First-principles data

Compound & Space group & Method & Average partial charge on silver by Bader partitioning [e] & Average partial charge on cadmium by Bader partitioning [e] & Average partial charge on oxygen by Bader partitioning [e] \\
\hline
Ag2CdO4 & I41/amd & r²SCAN & 1.21 & 1.32 & -0.93 \\